r2SCAN+rVV10 predicts that LiICl₂ (R3̄m, no. 166) has an E_form of -1.11 eV atom⁻¹. HSE06 hybrid DFT gives Li₂GaAlSi₂ (P4̄m2, no. 115) an E_form of -0.24 eV atom⁻¹. r2SCAN+rVV10 predicts that RbMgBr₃ (P6₃/mmc, no. 194) has an E_form of -1.85 eV atom⁻¹. r2SCAN+rVV10 gives Pd₂Hg (Immm, no. 71) an E_form of -0.21 eV atom⁻¹. r2SCAN meta-GGA gives SrCoP (P6₃/mmc, no. 194) an E_form of -0.70 eV atom⁻¹. r2SCAN meta-GGA predicts that W2Te3O15 (R-3c) has an E_form of -1.47 eV atom⁻¹. r2SCAN meta-GGA predicts that BaNH (R3m, no. 160) has an E_form of -0.70 eV atom⁻¹. As measured, BaNH (Fm-3m) has a formation enthalpy of -53.8 kcal/mol (298 K). DFT (PBEsol) gives LiRuGa₂ (P4/mmm, no. 123) an E_form of -0.38 eV atom⁻¹. r2SCAN meta-GGA gives WGeSi (I4mm) an E_form of -0.06 eV atom⁻¹. r2SCAN+rVV10 predicts that Ba₂OI₂ (Ibam, no. 72) has an E_form of -2.51 eV atom⁻¹. r2SCAN meta-GGA gives AlReO₅ (Cc, no. 9) an E_form of -2.18 eV atom⁻¹. r2SCAN+rVV10 predicts that ZnGe2S3 (P3m1) has an E_form of -0.41 eV atom⁻¹. r2SCAN meta-GGA predicts that Zr6FeSn2 (P-62m) has an E_form of -0.38 eV atom⁻¹. DFT (PBEsol) predicts that SrPtAs (P2₁3, no. 198) has an E_form of -0.98 eV atom⁻¹. rev-vdW-DF2 predicts that rhombohedral GeSe (R3m) has an E_form of -0.26 eV atom⁻¹. When GeSe (Pnma) is measured, the formation enthalpy is -50.3 kJ/mol (298.15 K). r2SCAN+rVV10 predicts that Zn₂InSi₂As₅ (C222₁, no. 20) has an E_form of -0.27 eV atom⁻¹. DFT (PBE) gives ZrCl3 (P63/mcm) an E_form of -1.82 eV atom⁻¹. Experiment gives ZrCl3 (phase not stated) a formation enthalpy of -179 kcal/mol (single crystal, 298.15 K). r2SCAN meta-GGA predicts that Ba₆AgInN₂ (P6̄m2, no. 187) has an E_form of -0.52 eV atom⁻¹. r2SCAN meta-GGA gives HgSeO₂F (P1̄, no. 2) an E_form of -0.96 eV atom⁻¹. r2SCAN meta-GGA gives FePdH₂ (P4̄m2, no. 115) an E_form of 0.06 eV atom⁻¹. r2SCAN meta-GGA gives ZrMoB₂ (Amm2, no. 38) an E_form of -0.72 eV atom⁻¹. r2SCAN meta-GGA predicts that Ca2YAs2 (R-3m) has an E_form of -1.32 eV atom⁻¹. r2SCAN+rVV10 gives Hg₃ZrTe₂Br₆ (C2/m, no. 12) (no spin) an E_form of -0.91 eV atom⁻¹. r2SCAN meta-GGA gives ScPtZn (Cmcm) an E_form of -1.01 eV atom⁻¹. DFT (PBEsol) predicts that BaMg₄Cd₄ (I4/mmm, no. 139) has an E_form of -0.19 eV atom⁻¹. r2SCAN meta-GGA gives α-Mg₂GeO₄ an E_form of -2.55 eV atom⁻¹. r2SCAN meta-GGA predicts that PtBe₅ (F4̄3m, no. 216) has an E_form of -0.48 eV atom⁻¹. r2SCAN+rVV10 predicts that anti-Ruddlesden-Popper Ba4Sb2O (I4/mmm) has an E_form of -1.81 eV atom⁻¹. r2SCAN meta-GGA predicts that MgSi(PO₄)₂ (C2/m, no. 12) has an E_form of -2.63 eV atom⁻¹. r2SCAN+rVV10 predicts that Pb₂(BO₃)(NO₃) (P3, no. 143) has an E_form of -1.36 eV atom⁻¹. r2SCAN+D4 gives zinc-blende GaP (F-43m) an E_form of -0.52 eV atom⁻¹. In experiments on it, the formation enthalpy is -102.5 kJ/mol (cubic, 298 K). r2SCAN meta-GGA gives Ti₄Hg₂ON (P3̄m1, no. 164) an E_form of -1.27 eV atom⁻¹.